Computed values

Formula  System  Functional  Remark  Electron affinity (from the bulk band edge, mean of both faces) [eV]
isolated slab with 8 metal-atom layers built from bulk P21/c HfO2 in the (-101) orientation  2×1 cell, bare  r²SCAN+rVV10  not checked against measurements; the k-mesh can miss a band edge  2.49